Calculated properties

compound  symmetry  method  photon energy hν at the 1 per micron onset of direct absorption [eV]  calculated E_onset − Eg [eV]  photon energy hν at the 10 per micron onset of direct absorption [eV]  absorption coefficient at 589 nm from direct transitions [per μm]  theoretical maximum power conversion efficiency of a 0.5 μm thick solar cell from direct absorption [%]
RbLiMg(BH4)4  Aea2, No. 41  r2SCAN shifted to the HSE06 gap  8.18  0.41  8.47  0.00  0.0